Simulation summary

At the LAK on r2SCAN geometries level, an O atom (bonded to 1 In and 2 Ga; 2.73 Å from the defect) at an O vacancy (charge +2; the missing O was bonded to 3 In; nearest metals In at 2.2 Å, In at 2.3 Å, In at 2.4 Å, Zn at 2.8 Å and Ga at 3.4 Å) in amorphous InGaZnO4 quenched at 3 K/ps (remark: such values missed their lab check; a learned potential made the glass; includes a lasting rearrangement of the glass) shows a C_Q(¹⁷O) of 5.88 MHz.